Relaxed structures from a DFT study of interstitial Li at the As core of the 30° Shockley partial in GaAs (F-43m)

They can include metastable forms and reference structures, such as a clean host or a free molecule. Learned potentials proposed many of the starting structures, and made any amorphous part.

The defect in the dipole's cell (As288Ga288Li, charge -2, net moment 1 μB), relaxed in r2SCAN:
577
Lattice="21.4436 -19.6645 0.9696 20.3312 19.6645 -0.8532 0 0 16.0337" pbc="T T T"
As 12.51 9.422 -0.359
Ga 28.735 10.25 -0.298
As 17.202 6.13 -0.186
As 24.161 6.125 -0.157
Ga 19.521 6.94 -0.155
Ga 26.466 6.947 -0.212
As 19.497 9.394 -0.167
As 26.438 9.398 -0.217
Ga 14.841 10.224 -0.235
Ga 21.814 10.21 -0.162
As 14.86 12.682 -0.207
Ga 24.131 13.487 -0.161
Ga 24.224 3.672 -0.104
As 21.817 12.663 -0.127
Ga 17.192 13.489 -0.134
As 24.157 15.936 -0.086
Ga 15.145 0.407 0.033
As 17.249 15.943 -0.048
Ga 19.581 16.774 -0.021
As 12.88 -0.441 0.12
Ga 12.948 -2.894 0.247
Ga 26.86 -2.862 0.233
As 29.296 -6.939 0.404
Ga 10.702 -6.175 0.427
As 10.672 -3.741 0.391
As 31.642 -3.587 0.392
Ga 31.624 -6.069 0.494
As 8.395 -6.982 0.582
Ga 6.133 -2.889 0.711
Ga 33.999 -2.808 0.859
Ga 3.986 0.435 0.927
As 6.23 -0.439 0.998
As 41.2 -0.428 1.108
Ga 38.922 0.409 1.164
As 4.266 2.883 1.223
As 34.159 -0.366 1.277
Ga 6.641 3.679 1.365
As 6.657 6.142 1.415
Ga 34.494 3.748 1.503
As 34.533 6.189 1.53
Ga 9 6.933 1.568
Ga 11.335 10.258 1.619
As 11.444 2.838 1.705
As 32.193 2.995 1.669
As 13.703 6.139 1.725
Ga 29.915 7.005 1.663
As 29.898 9.442 1.68
Ga 13.754 3.679 1.805
Ga 27.683 3.681 1.844
As 27.629 6.137 1.783
Ga 16.027 6.949 1.805
Ga 23 6.939 1.847
As 16.01 9.406 1.783
As 22.971 9.39 1.838
Ga 18.335 10.216 1.835
Ga 25.281 10.211 1.797
As 25.273 12.659 1.829
As 30.042 -0.41 1.949
As 18.439 2.855 1.901
As 25.387 2.854 1.905
Ga 20.749 3.669 1.912
As 20.688 6.122 1.857
As 18.347 12.672 1.871
Ga 20.669 13.491 1.888
Ga 23.039 16.783 1.943
As 9.425 -0.454 1.998
As 23.223 -0.425 2.041
Ga 18.577 0.403 2.042
Ga 25.521 0.401 2.004
As 20.717 15.946 1.972
As 16.286 -0.417 2.065
Ga 11.668 0.406 2.069
As 18.735 -16.791 2.21
Ga 21.053 -15.966 2.183
As 21.046 -3.691 2.18
Ga 16.397 -2.87 2.186
Ga 23.357 -2.877 2.187
As 21.116 -13.509 2.257
Ga 16.506 -12.67 2.307
Ga 23.44 -12.696 2.274
As 16.509 -10.221 2.323
As 23.458 -10.237 2.295
Ga 18.818 -9.409 2.287
Ga 25.784 -9.428 2.346
As 18.794 -6.957 2.262
As 25.773 -6.968 2.309
Ga 14.155 -6.149 2.319
Ga 21.105 -6.145 2.253
As 14.106 -3.701 2.256
As 28.052 -3.682 2.282
Ga 30.372 -2.823 2.317
Ga 11.876 -9.411 2.43
As 11.853 -6.967 2.428
Ga 28.095 -6.139 2.38
Ga 9.503 -2.875 2.374
Ga 32.168 0.655 2.371
As 30.458 -10.254 2.491
As 32.796 -6.931 2.535
Ga 7.248 -6.186 2.614
As 7.244 -3.751 2.677
Ga 35.137 -6.148 2.756
As 35.189 -3.691 2.841
Ga 37.546 -2.891 2.936
As 2.852 -0.414 2.942
Ga 0.564 0.411 3.024
As 37.78 -0.438 3.15
Ga 7.414 0.385 3.069
Ga 35.502 0.364 3.244
As 7.778 2.83 3.388
As 35.621 2.853 3.457
Ga 33.382 7.006 3.547
Ga 10.162 3.589 3.634
As 10.167 6.078 3.606
Ga 31.089 3.851 3.683
As 31.056 6.265 3.67
Ga 12.496 6.932 3.701
As 12.5 9.408 3.651
Ga 28.746 10.229 3.709
As 14.946 2.854 3.842
As 28.846 2.862 3.836
As 17.201 6.127 3.823
As 24.166 6.123 3.849
Ga 26.471 6.951 3.794
As 19.497 9.393 3.841
As 26.44 9.4 3.79
Ga 14.831 10.221 3.775
Ga 21.814 10.21 3.846
As 14.85 12.684 3.804
As 21.921 2.849 3.927
Ga 17.262 3.671 3.889
Ga 24.222 3.669 3.903
Ga 19.52 6.938 3.854
As 21.818 12.663 3.881
Ga 17.184 13.489 3.879
Ga 24.133 13.485 3.852
As 24.162 15.938 3.927
As 19.762 -0.421 4.048
Ga 15.094 0.402 4.046
Ga 22.057 0.396 4.033
Ga 28.914 0.381 3.973
As 17.236 15.944 3.972
Ga 19.568 16.774 3.991
As 12.803 -0.435 4.099
As 26.631 -0.425 4.05
As 22.198 -16.789 4.181
Ga 17.585 -15.967 4.231
Ga 24.536 -15.966 4.197
As 17.572 -3.691 4.192
As 24.535 -3.701 4.216
Ga 19.873 -2.873 4.171
Ga 26.85 -2.869 4.25
As 17.648 -13.508 4.295
As 24.598 -13.506 4.284
Ga 19.961 -12.691 4.268
As 19.974 -10.234 4.289
Ga 15.352 -9.407 4.335
Ga 22.292 -9.421 4.295
As 15.326 -6.961 4.313
As 22.272 -6.965 4.268
Ga 24.592 -6.156 4.298
Ga 17.629 -6.142 4.263
Ga 12.931 -2.886 4.253
Ga 26.932 -12.692 4.37
As 13.046 -10.221 4.411
As 26.958 -10.228 4.371
As 29.3 -6.935 4.412
Ga 10.686 -6.135 4.437
As 10.633 -3.678 4.409
As 31.657 -3.584 4.397
Ga 29.292 -9.41 4.469
Ga 31.63 -6.067 4.501
As 8.398 -6.996 4.594
Ga 6.149 -2.916 4.735
Ga 34.037 -2.845 4.851
Ga 32.25 0.652 4.854
As 6.264 -0.461 5.003
Ga 4 0.414 4.975
As 41.159 -0.425 5.125
Ga 38.871 0.41 5.199
As 4.241 2.871 5.237
As 34.369 -0.432 5.272
Ga 6.595 3.684 5.353
As 6.647 6.143 5.419
Ga 34.515 3.754 5.476
As 34.541 6.194 5.527
As 32.231 2.976 5.632
Ga 8.993 6.925 5.575
Ga 11.33 10.254 5.627
As 11.404 2.803 5.702
As 13.688 6.118 5.733
Ga 29.911 7.008 5.702
As 29.898 9.441 5.704
Ga 13.73 3.653 5.807
Ga 27.675 3.684 5.822
As 27.624 6.138 5.792
Ga 16.016 6.937 5.81
As 16.003 9.396 5.788
As 22.968 9.385 5.846
Ga 18.329 10.207 5.842
Ga 25.278 10.201 5.808
As 25.267 12.647 5.842
As 30.241 -0.352 5.944
As 18.445 2.853 5.911
As 25.38 2.853 5.913
Ga 20.753 3.666 5.922
As 20.689 6.12 5.864
Ga 23 6.934 5.853
As 18.344 12.662 5.876
Ga 20.665 13.483 5.895
As 16.302 -0.422 6.045
Ga 18.591 0.401 6.032
Ga 25.486 0.399 6.039
As 20.71 15.937 5.976
Ga 23.029 16.771 5.956
As 23.2 -0.43 6.063
Ga 11.598 0.37 6.077
As 18.723 -16.79 6.223
Ga 21.046 -15.965 6.197
As 14.11 -3.708 6.247
As 21.043 -3.695 6.19
Ga 16.401 -2.875 6.185
Ga 23.353 -2.882 6.198
As 21.112 -13.508 6.268
Ga 16.512 -12.668 6.312
Ga 23.437 -12.692 6.288
As 16.51 -10.22 6.332
As 23.459 -10.233 6.307
Ga 18.819 -9.41 6.296
As 18.793 -6.958 6.271
As 25.78 -6.958 6.323
Ga 14.159 -6.156 6.319
Ga 21.104 -6.147 6.263
As 28.075 -3.662 6.287
Ga 30.4 -2.785 6.316
Ga 11.881 -9.429 6.424
Ga 25.785 -9.419 6.364
As 11.862 -6.991 6.407
Ga 28.106 -6.124 6.387
As 30.454 -10.26 6.5
As 32.79 -6.933 6.546
Ga 9.536 -2.976 6.509
Ga 7.243 -6.208 6.626
As 7.244 -3.778 6.703
Ga 35.13 -6.148 6.774
As 35.171 -3.689 6.875
As 2.819 -0.427 6.946
Ga 37.522 -2.879 6.954
As 9.574 -0.608 6.961
Ga 0.55 0.412 7.018
Ga 7.4 0.4 7.004
As 37.696 -0.419 7.194
Ga 35.406 0.446 7.328
As 7.772 2.828 7.357
As 35.602 2.905 7.476
Ga 10.159 3.574 7.642
As 10.165 6.066 7.613
Ga 33.381 6.987 7.552
Ga 31.088 3.728 7.67
As 31.076 6.179 7.67
Ga 12.491 6.926 7.708
As 12.497 9.402 7.657
Ga 28.734 10.229 7.72
As 14.945 2.842 7.843
As 28.816 2.883 7.835
As 17.199 6.125 7.829
Ga 26.465 6.939 7.805
As 19.493 9.39 7.849
As 26.435 9.387 7.801
Ga 14.83 10.211 7.782
As 14.852 12.672 7.809
Ga 28.998 0.439 7.908
As 21.922 2.846 7.938
Ga 17.256 3.671 7.893
Ga 24.224 3.669 7.913
As 24.159 6.12 7.859
Ga 19.519 6.936 7.861
Ga 21.81 10.205 7.855
As 21.81 12.657 7.891
Ga 17.184 13.482 7.882
Ga 24.124 13.477 7.862
As 24.149 15.925 7.937
As 26.698 -0.414 8.029
Ga 15.164 0.391 8.046
Ga 22.038 0.393 8.05
As 17.239 15.937 7.967
Ga 19.569 16.769 7.996
As 12.903 -0.456 8.053
As 19.745 -0.423 8.06
As 22.193 -16.792 8.192
Ga 17.586 -15.96 8.248
Ga 24.531 -15.972 8.219
As 17.567 -3.693 8.199
As 24.542 -3.695 8.225
Ga 19.868 -2.875 8.179
As 17.645 -13.502 8.307
As 24.595 -13.513 8.295
Ga 19.961 -12.689 8.282
As 19.975 -10.232 8.3
Ga 15.345 -9.414 8.344
Ga 22.294 -9.42 8.308
As 15.32 -6.965 8.322
As 22.276 -6.963 8.278
Ga 24.597 -6.153 8.311
Ga 17.624 -6.145 8.271
Ga 12.952 -2.913 8.258
Ga 26.859 -2.862 8.251
Ga 26.932 -12.712 8.39
As 13.04 -10.234 8.417
As 26.958 -10.244 8.386
As 29.295 -6.938 8.421
As 10.712 -3.851 8.444
As 31.642 -3.586 8.409
Ga 29.287 -9.413 8.476
Ga 10.729 -6.258 8.455
Ga 31.623 -6.069 8.511
As 8.402 -7.009 8.604
Ga 6.128 -2.914 8.74
Ga 33.998 -2.807 8.875
As 6.177 -0.451 8.923
Ga 3.927 0.398 8.993
As 41.179 -0.432 9.123
Ga 38.907 0.41 9.178
As 34.16 -0.365 9.293
As 4.235 2.851 9.253
Ga 6.609 3.622 9.367
As 6.651 6.097 9.437
Ga 34.493 3.75 9.52
As 34.53 6.192 9.547
Ga 8.983 6.923 9.571
Ga 11.33 10.25 9.633
As 11.419 2.78 9.714
As 32.193 2.995 9.687
As 13.691 6.115 9.736
Ga 29.914 6.998 9.681
As 29.898 9.432 9.701
Ga 13.738 3.65 9.812
As 27.627 6.132 9.801
Ga 16.017 6.935 9.818
As 16.001 9.394 9.799
Ga 25.276 10.203 9.814
As 25.268 12.646 9.848
As 9.46 -0.623 9.928
As 18.442 2.852 9.916
As 25.386 2.852 9.922
Ga 20.75 3.667 9.928
Ga 27.682 3.678 9.862
As 20.687 6.119 9.873
Ga 22.998 6.934 9.864
As 22.967 9.384 9.854
Ga 18.327 10.206 9.851
As 18.337 12.662 9.887
Ga 20.658 13.48 9.906
As 30.042 -0.411 9.967
Ga 11.709 0.309 10.021
Ga 25.519 0.4 10.022
As 20.698 15.932 9.986
Ga 23.016 16.763 9.966
As 16.307 -0.425 10.074
As 23.22 -0.426 10.06
Ga 18.591 0.401 10.054
As 18.731 -16.791 10.231
Ga 21.051 -15.967 10.212
As 21.044 -3.691 10.198
Ga 16.407 -2.878 10.2
Ga 23.355 -2.877 10.205
As 21.115 -13.51 10.279
Ga 16.504 -12.67 10.326
Ga 23.441 -12.701 10.305
As 16.506 -10.22 10.342
As 23.458 -10.241 10.319
Ga 18.816 -9.409 10.305
As 18.791 -6.956 10.28
As 25.773 -6.977 10.335
Ga 14.162 -6.159 10.334
Ga 21.103 -6.145 10.271
As 14.119 -3.709 10.266
As 28.051 -3.684 10.3
Ga 30.371 -2.824 10.335
Ga 11.889 -9.455 10.449
Ga 25.787 -9.44 10.381
Ga 28.094 -6.142 10.399
Ga 9.553 -2.984 10.438
Ga 32.168 0.655 10.389
As 30.451 -10.262 10.506
As 11.879 -7.027 10.45
As 32.792 -6.937 10.552
Ga 7.243 -6.199 10.626
As 7.252 -3.775 10.696
Ga 35.134 -6.152 10.772
As 35.186 -3.694 10.858
Ga 37.542 -2.893 10.954
As 2.791 -0.442 10.978
Ga 7.352 0.231 10.988
Ga 0.53 0.408 11.044
As 37.778 -0.44 11.169
Ga 35.501 0.365 11.263
As 7.814 2.75 11.383
As 35.618 2.854 11.475
Ga 10.19 3.669 11.635
As 10.172 6.12 11.621
Ga 33.383 7 11.572
Ga 31.088 3.85 11.702
As 31.055 6.264 11.691
Ga 12.515 6.938 11.718
As 12.501 9.411 11.666
Ga 28.741 10.229 11.727
As 14.948 2.846 11.848
As 17.199 6.124 11.837
Ga 26.469 6.949 11.811
As 26.437 9.395 11.808
Ga 14.833 10.221 11.792
As 14.849 12.683 11.821
As 21.92 2.849 11.945
As 28.845 2.861 11.854
Ga 17.261 3.67 11.901
Ga 24.221 3.668 11.92
As 24.164 6.121 11.866
Ga 19.518 6.935 11.869
As 19.492 9.387 11.857
Ga 21.809 10.204 11.863
As 21.811 12.654 11.897
Ga 17.182 13.487 11.896
Ga 24.123 13.478 11.867
As 24.153 15.919 11.937
Ga 15.121 0.396 12.048
Ga 28.913 0.38 11.991
Li 9.806 0.953 12.03
As 17.233 15.942 11.989
Ga 19.565 16.771 12.011
As 12.843 -0.438 12.11
As 19.759 -0.42 12.07
As 26.63 -0.425 12.068
Ga 22.054 0.397 12.053
As 22.199 -16.796 12.206
Ga 24.549 -15.988 12.246
As 17.572 -3.69 12.214
As 24.533 -3.7 12.234
Ga 19.873 -2.873 12.19
Ga 17.582 -15.967 12.252
As 17.645 -13.508 12.314
As 24.602 -13.526 12.312
Ga 19.958 -12.691 12.289
As 19.971 -10.233 12.308
Ga 22.289 -9.42 12.315
As 15.325 -6.959 12.337
As 22.27 -6.964 12.286
Ga 24.59 -6.155 12.317
Ga 17.628 -6.141 12.283
Ga 12.945 -2.895 12.261
Ga 26.848 -2.87 12.267
Ga 26.95 -12.755 12.42
As 26.966 -10.273 12.4
As 13.048 -10.229 12.444
Ga 15.35 -9.406 12.356
As 29.298 -6.944 12.429
As 10.687 -3.782 12.432
As 31.656 -3.588 12.414
Ga 29.287 -9.421 12.489
Ga 10.708 -6.208 12.451
Ga 31.627 -6.072 12.517
As 8.396 -6.999 12.611
Ga 6.109 -2.85 12.697
Ga 34.036 -2.847 12.869
Ga 32.251 0.65 12.873
Ga 4.071 0.331 12.951
As 6.331 -0.467 13.07
As 41.151 -0.43 13.154
Ga 38.868 0.408 13.222
As 34.37 -0.433 13.292
As 4.267 2.807 13.262
Ga 6.658 3.51 13.425
Ga 34.513 3.753 13.498
As 6.677 6.028 13.465
As 34.54 6.193 13.553
Ga 8.986 6.916 13.611
Ga 11.33 10.251 13.645
As 11.415 2.774 13.73
As 32.23 2.975 13.651
As 13.694 6.116 13.75
Ga 29.909 7.013 13.721
As 29.896 9.447 13.724
Ga 13.733 3.646 13.812
Ga 27.674 3.686 13.84
As 27.624 6.14 13.81
Ga 16.02 6.936 13.826
As 16.005 9.396 13.805
Ga 25.279 10.208 13.823
As 18.442 2.854 13.926
As 25.38 2.854 13.931
Ga 20.751 3.667 13.939
As 20.689 6.121 13.881
Ga 23 6.937 13.87
As 22.969 9.387 13.862
Ga 18.331 10.207 13.859
As 18.345 12.662 13.894
As 25.271 12.653 13.854
Ga 20.666 13.483 13.911
As 9.402 -0.565 13.962
As 30.241 -0.353 13.961
As 20.714 15.936 13.992
Ga 23.034 16.774 13.965
As 16.293 -0.419 14.071
As 23.197 -0.428 14.082
Ga 18.585 0.402 14.055
Ga 25.484 0.4 14.057
As 18.723 -16.792 14.241
Ga 21.046 -15.969 14.217
As 21.041 -3.692 14.21
Ga 16.402 -2.872 14.208
Ga 23.351 -2.879 14.215
Ga 11.656 0.274 14.159
As 21.112 -13.51 14.285
Ga 16.51 -12.667 14.331
Ga 23.438 -12.695 14.306
As 23.459 -10.235 14.322
Ga 18.817 -9.408 14.314
As 18.791 -6.956 14.291
As 25.781 -6.963 14.335
Ga 14.156 -6.148 14.342
Ga 21.102 -6.145 14.281
As 14.11 -3.697 14.273
As 28.075 -3.664 14.303
Ga 30.399 -2.786 14.333
As 16.508 -10.218 14.352
Ga 25.788 -9.427 14.376
Ga 28.106 -6.127 14.403
Ga 9.523 -2.928 14.428
As 30.452 -10.267 14.518
Ga 11.881 -9.427 14.459
As 11.863 -6.99 14.451
As 32.79 -6.936 14.562
Ga 7.24 -6.169 14.636
As 7.225 -3.741 14.68
Ga 35.13 -6.149 14.792
As 35.172 -3.69 14.893
As 2.846 -0.428 14.946
Ga 37.525 -2.88 14.973
Ga 0.576 0.408 15.032
As 37.699 -0.42 15.219
Ga 35.408 0.443 15.348
As 7.903 2.773 15.511
As 35.603 2.901 15.494
As 10.199 6.11 15.634
Ga 33.379 6.992 15.577
Ga 10.209 3.638 15.675
Ga 31.088 3.73 15.688
As 31.076 6.181 15.687
Ga 12.517 6.953 15.726
Ga 8.25 0.31 15.87
Ga 28.998 0.439 15.924
As 14.942 2.855 15.862
As 28.816 2.884 15.852
Ga 17.257 3.675 15.909
As 26.699 -0.413 16.044
As 21.921 2.849 15.955
As 19.739 -0.42 16.083
Ga 22.034 0.396 16.069
As 22.206 -16.793 16.204
Ga 24.55 -15.978 16.217
As 17.564 -3.689 16.223
As 24.543 -3.693 16.238
Ga 19.867 -2.872 16.199
Ga 17.585 -15.962 16.264
As 17.646 -13.504 16.324
As 24.602 -13.516 16.305
Ga 19.96 -12.689 16.296
As 19.975 -10.231 16.315
Ga 22.293 -9.418 16.32
As 15.318 -6.959 16.343
As 22.276 -6.961 16.292
Ga 17.622 -6.141 16.292
Ga 24.597 -6.15 16.32
Ga 26.944 -12.724 16.387
As 26.963 -10.251 16.391
As 13.038 -10.227 16.45
Ga 15.344 -9.409 16.364
Ga 29.289 -9.414 16.493
